DFT results

At the transition-state theory on HSE06-D3(BJ)//r2SCAN+rVV10 level, the reaction Ru(EtCp)2 → Ru(EtCp)* + EtCp* (with further changes of bonds; Ru(EtCp)2 = bis(ethylcyclopentadienyl)ruthenium) on Ge(100)-(2×1), with one H on each dimer atom (1.28 nm² cell, gas at 10 Pa) (remark: r2SCAN+rVV10 missed its lab check on sticking probabilities; a lower path may exist; other bonds change too; with estimated vibrations) shows a lg(r_net / s⁻¹) per site, competing pathways excluded, T = 150 °C of -30.8, a lg(r_net / s⁻¹) per site, competing pathways excluded, T = 250 °C of -24.8, a lg(r_net / s⁻¹) per site, competing pathways excluded, T = 350 °C of -20.8 and a lg(r_net / s⁻¹) per site, competing pathways excluded, T = 450 °C of -17.8. At the rev-vdW-DF2//r2SCAN+rVV10 level, the reaction MoCl5 → MoCl4* + Cl* at a full inhibitor layer of trimethoxy(propyl)silane (bound by Si(nPr)(OMe)3 + H* → SiC5H13O2* + CH4O; 2.3 per nm²), less one molecule per cell, on hydroxylated m-ZrO2(-111) with 4.5 × 10¹⁴ bridging OH/cm² (1.33 nm² supercell) (remark: not checked against measurements; in the adsorbed product the ligand only bridges to the surface; other bonds change too) shows a ΔEr for forming the adsorbed products from the non-interacting reactants of -2.73 eV. At the r2SCAN+rVV10 level, the reaction O-H* + AlHMe2 → O-AlHMe* + CH4 (AlHMe2 = hydridodimethylaluminium) at a full inhibitor layer of (dimethylamino)trimethylsilane (bound by SiMe3(NMe2) + H* → SiC3H9* + C2H7N; 2.8 per nm²) on amorphous SiO2 surface bearing 4.1 OH groups per nm² (1.45 nm² supercell) (remark: one patch of a glass that a learned potential made; the slab has a lower form) shows a TS bond length of the reacting H–C pair of 1.46 Å, a TS bond length of the reacting Al–O pair of 2.83 Å, a TS bond length of the reacting O–H pair of 1.19 Å and a TS bond length of the reacting Al–C pair of 2.04 Å. According to r2SCAN+rVV10, bis(ethylcyclopentadienyl)ruthenium adsorbed on a full inhibitor layer of diethyl sulfide (bound by Et2S → C2H5S* + C2H5*; 2.2 per nm²), less one molecule per cell, on bare TiN(100) (1.78 nm² cell) has a shortest hydrogen–titanium distance, from the molecule to the surface of 2.43 Å, a height of the precursor Ru atom above the topmost heavy atom of the undisturbed layer of 1.6 Å and an adsorbate net charge from Bader analysis of -0.01 e. According to transition-state theory on optB88-vdW//r2SCAN+rVV10, HfCl4 adsorbed on a full inhibitor layer of acetone (bound by acetone → C3H5O* + ½ H2; 4.4 per nm²) on bare Ru(0001) (1.57 nm² cell) (remark: not checked against measurements; it binds more strongly between the inhibitors; rates may be too high at low temperature; the inhibitors move aside, over an unknown barrier; with estimated vibrations) has an Arrhenius desorption activation energy of the intact molecule at 250 °C of 0.75 eV, a lg(k_des/s⁻¹), molecular desorption, T = 150 °C of 8.7, a lg(k_des/s⁻¹), molecular desorption, T = 250 °C of 10.4 and a lg(k_des/s⁻¹), molecular desorption, T = 350 °C of 11.5. According to transition-state theory on HSE06-D3(BJ)//r2SCAN+rVV10, the reaction Hf(NMe2)4 → HfC8H24N4(H)* (in which the surface's O-H bond parts, with what it took from the surface in brackets; Hf(NMe2)4 = tetrakis(dimethylamido)hafnium) at a full inhibitor layer of p-toluidine (bound by toluidine + OH* → C7H8N* + H2O; 4.2 per nm²) on amorphous HfO2 with 6.7 OH per nm² (1.19 nm² cell, gas at 10 Pa) (remark: not checked against measurements; a higher saddle may lie on the way; a product has no bond to the surface, and might desorb; one patch of a glass that a learned potential made; other bonds change too; the product can fall back, so it assumes a further step that takes 1 s; with estimated vibrations) has a lg(r_net / s⁻¹) per site, competing pathways excluded, T = 150 °C of -36.4, a lg(r_net / s⁻¹) per site, competing pathways excluded, T = 250 °C of -30.5 and a lg(r_net / s⁻¹) per site, competing pathways excluded, T = 350 °C of -27.3. At the transition-state theory on optB88-vdW//r2SCAN+rVV10 level, tricarbonyl(trimethylenemethane)ruthenium adsorbed on a full inhibitor layer of butylphosphonic acid (bound by BuPO3H2 + OH* → PC4H10O3* + H2O; 3.4 per nm²) on Mo native oxide, modeled as a-MoO3 with 4.1 OH/nm² (1.46 nm² supercell) (remark: not checked against measurements; one patch of a glass that a learned potential made; with estimated vibrations) shows a lg(k_des/s⁻¹), molecular desorption, T = 150 °C of 10.4, a lg(k_des/s⁻¹), molecular desorption, T = 250 °C of 11.8 and a lg(k_des/s⁻¹), molecular desorption, T = 350 °C of 12.7. At the rev-vdW-DF2//r2SCAN+rVV10 level, bis(ethylcyclopentadienyl)ruthenium adsorbed on a full inhibitor layer of aniline (bound by aniline → C6H6N* + ½ H2; 3.0 per nm²) on bare (111) face of rhodium (0.99 nm² supercell) (remark: not checked against measurements; crowded by its periodic images; its electronic state is in doubt; r2SCAN+rVV10's magnetism here may be an artefact) shows a molecular adsorption energy (negative if bound) of -1.07 eV. According to optB88-vdW//r2SCAN+rVV10, the reaction C4H11OSi* → CH3* + C3H8OSi* at a full inhibitor layer of methoxytrimethylsilane (bound by SiMe3(OMe) → SiC4H11O* + ½ H2; 2.6 per nm²) on bare (110) face of molybdenum (1.54 nm² supercell) (remark: r2SCAN+rVV10 missed its lab check on layers' densities and losses; a higher saddle may lie on the way; other bonds change too) has an energy barrier of 0.93 eV. According to transition-state theory on optB88-vdW//r2SCAN+rVV10, MoO2Cl2 adsorbed on a full inhibitor layer of 3-hexyne (bound by hexyne + H* → C6H11*; 2.8 per nm²) on OH-terminated wz-CoO(0001), 5.7 bridge-bonded OH per nm², a model for cobalt's native oxide (1.40 nm² supercell) (remark: not checked against measurements; this method nearly closes the oxide's gap; with estimated vibrations) has a lg(k_des/s⁻¹), molecular desorption, T = 250 °C of 11.5 and a lg(k_des/s⁻¹), molecular desorption, T = 400 °C of 12.7. According to r2SCAN+rVV10, the reaction O-H* + HfCl4 → O-HfCl3* + HCl at a full inhibitor layer of bis(dimethylamino)dimethylsilane (bound by SiMe2(NMe2)2 + H* → SiC4H12N* + C2H7N; 1.4 per nm²), less one molecule per cell, on Cu2O(100) with a bridging OH density of 5.6 nm⁻², as a model of the native oxide on Cu (1.43 nm² supercell) (remark: not checked against measurements) has a ΔE_rxn (separated reactants → separated products) of -1.02 eV. At the r2SCAN+rVV10 level, the reaction Co(iPr-amd)2 → C16H33CoN4* + H* (by C-H scission; Co(iPr-amd)2 = bis(N,N'-diisopropylacetamidinato)cobalt) on bare (111) face of copper (1.48 nm² supercell) (remark: not checked against measurements) shows a ΔEr for forming the adsorbed products from the non-interacting reactants of -1.57 eV.